{"compound": "TlMgBiBr6", "space_group": "P312", "method": "AM05", "formation energy [eV per atom]": -1.25}
{"compound": "AgAlSiTe3Se", "space_group": "P1", "method": "LDA", "formation energy [eV per atom]": -0.26}
{"compound": "Bi4 S1 Se1 Te4", "space_group": "P2/m", "method": "r²SCAN+D4", "formation energy [eV per atom]": -0.35}
{"compound": "Al3 B2 Ga3 P8", "space_group": "R3m", "method": "r²SCAN", "formation energy [eV per atom]": -0.41}